## La₄RuAu in C2/c, Au-197 Moessbauer spectrometry
r²SCAN results
quadrupole splitting (Au): 2.18 mm/s
field gradient Vzz (Au): 19.5 ×10²¹ V/m²
field gradient's asymmetry (Au): 0.58

## Sr2Pd3Au4 in Fmmm
r²SCAN results
quadrupole coupling size (Au): 263 MHz
highest NQR line (Au): 132 MHz

## Ca₈Ag₂Au in C2/m, Au-197 Moessbauer spectrometry
r²SCAN results
quadrupole splitting (Au): -0.90 mm/s
field gradient Vzz (Au): -7.79 ×10²¹ V/m²
field gradient's asymmetry (Au): 0.74

## HgZn(SeCN)₄ in I4̄
r²SCAN results
rms displacement at 298 K (N, c): 0.220 Å
rms displacement at 298 K (N, perpendicular to c): 0.203 Å
rms displacement at 298 K (Se, c): 0.198 Å
rms displacement at 298 K (Se, perpendicular to c): 0.190 Å

## CaIn₂P₂ in P6₃/mmc
HSE06 with spin–orbit coupling results
undoped conductivity over relaxation time (a, 600 K): 6e-05 ×10¹⁸ per Ω m s
undoped conductivity over relaxation time (a, 900 K): 0.0045 ×10¹⁸ per Ω m s
undoped conductivity over relaxation time (c, 600 K): 0.00019 ×10¹⁸ per Ω m s
undoped conductivity over relaxation time (c, 900 K): 0.013 ×10¹⁸ per Ω m s

## Ca₂FeO₄ in I4/mmm
r²SCAN results
Curie temperature: 293 K
mean field temperature: 998 K
Curie Weiss temperature: 998 K

## 6H-perovskite Ba₃MgSb₂O₉, W incorporated on the Sb sublattice
r2SCAN with HSE06 band edges results
transition level above valence band (+1/0): 4.09 eV
transition level below conduction band (+1/0): 0.72 eV
transition level below conduction band (0/-1): 0.50 eV

## TiNi4As2 in P42/mnm
r²SCAN results
Curie temperature: 36 K
mean field temperature: 41 K
Curie Weiss temperature: 41 K
magnon bandwidth: 36 meV

## tetragonal strontium hafnium oxide in I4/mcm, N incorporated on the O sublattice, Wyckoff site 4a, (x, y, z) = (0, 0, 0.25), atomic chemical potentials minimizing the defect formation energy
r2SCAN with HSE06 band edges results
remark: The perfect crystal gains by a distortion that a defect or a carrier set off in another calculation, so it is probably unstable at 0 K, and these numbers are for the undistorted form
formation energy with Fermi level at valence band top (charge 0): 1.90 eV

## CaRuIrGa₂ in P4/nmm
r2SCAN with spin–orbit coupling results
magnetic anisotropy constant: 2.41 MJ/m³
magnetic anisotropy energy: 1.4 meV per magnetic atom

## La₄CoAg₃ in P4/mmm
r2SCAN with spin–orbit coupling results
magnetic anisotropy constant: 0.054 MJ/m³
magnetic anisotropy energy: 0.071 meV per magnetic atom

## AgScS₂ in P3̄m1, Mn incorporated on the Sc sublattice, under the most favorable growth conditions for the defect
r2SCAN with HSE06 band edges results
formation energy with Fermi level at valence band top (charge +1): 0.01 eV
formation energy with Fermi level at valence band top (charge 0): 0.49 eV
formation energy with Fermi level at valence band top (charge -1): 1.24 eV